Calculated properties

Compound, Symmetry, Case, Theory, V/N [Å³/atom]
N5Sc4Y, "C2/m, monoclinic", ε_biax = -4.5% in the (010) plane, DFT (PBE), 11.4